Calculated properties

Hf2ZrSeS5 (Cm, #8)
functional: HSE
remark: doubtful: it includes the strain energy of another functional's geometry
ΔH_mix relative to Hf2ZrS6 (Cm) and Hf2ZrSe6 (Cm): 0.397 meV per atom